First-principles data

| crystal | case | method | remark | result |
|---|---|---|---|---|
| η2-AlCu | - | HSE06 | not checked against measurements | specific Sharvin conductance, (001) plane 0.619 ×10¹⁵ S/m²; specific Sharvin conductance, (100) plane 0.551 ×10¹⁵ S/m²; specific Sharvin conductance, (010) plane 0.636 ×10¹⁵ S/m²; specific Sharvin conductance, (110) plane 0.634 ×10¹⁵ S/m²; specific Sharvin conductance, (101) plane 0.583 ×10¹⁵ S/m²; specific Sharvin conductance, (011) plane 0.665 ×10¹⁵ S/m² |
| clean (2 × 1) Si(001) surface | band of the bend of SiH bonded to three Si (2 modes per cell) at the reacting site after the step H2O(g) → OH* + H* (at the two atoms of one dimer (bare Si and bare Si)), 2.4 nm² cell | r2SCAN+rVV10 | the product may have lower forms | lowest harmonic frequency in the band 594 cm^-1; highest harmonic normal-mode frequency within the band 620 cm^-1 |